DFT results

Compound	Method	Remark	Result	experiment
VPd2/AlN (10-10) interface	r2SCAN with HSE06 band edges	this method failed its lab check	electron Schottky barrier 3.04 eV; hole Schottky barrier 2.57 eV	-
TiPdGe/ZnO (0001) interface	r2SCAN with HSE06 band edges	this method failed its lab check	electron Schottky barrier -0.63 eV; hole Schottky barrier 3.13 eV	-
CdZnTe2 (112) [P-4m2] [zincblende (110)] covered by Ni3Ge (110) [Pm-3m]	r2SCAN+rVV10	-	shortest nearest-neighbor distance across the interface 2.42 Å; interface dipole Δ -0.29 eV	-
In-doped Au at 550 K	r²SCAN	-	grain-boundary segregation free energy ΔG_seg -0.295 eV; strongest segregation energy -0.267 eV; change in crystal volume due to one solute atom 3.155 Å³	-
YIr2 on SiGe(110)	r2SCAN with HSE06 band edges	this method failed its lab check	electron Schottky barrier 0.62 eV; hole Schottky barrier 0.42 eV	-
Co/CdTe (001) interface	r2SCAN with HSE06 band edges	this method failed a lab check: a barrier's change between two contacts on one III–V crystal; this method failed a lab check: a barrier's change between two nitrides or other such compounds on Si or Ge	electron Schottky barrier 0.91 eV; hole Schottky barrier 0.33 eV	Co on CdTe: Schottky barrier for electrons = 0.7 eV (single crystal, n-type, chemically etched (Br in methanol) surface, approximate, I-V)
MoSi2 (110) [I4/mmm] contact on AlAs (110) [F-43m]	r2SCAN+rVV10 with HSE06 band edges	this method failed a lab check: a barrier's change between two metals on one substrate	electron Schottky barrier 1.05 eV; hole Schottky barrier 0.93 eV	-
Pm-3m ScAl3(110) on F-43m SiGe(110)	r2SCAN+rVV10	this method failed a lab check: work of separation	separation work 2.49 J m⁻²	-